First-principles data

HISS run on (V_S + 2F) defect near the interface of amorphous Al2O3 with a MoS2 monolayer, distance to interface 1 = 1.5 Å, in 1L-MoS2 (remark: one site in one model; a broken-symmetry spin state; includes a wider rearrangement of the stack; its depth differs with its charge; not checked against measurements) finished: passivation energy gain relative to 2 free F atoms (positive = bound), for charge -1 both with and without the added atoms = 7.65 eV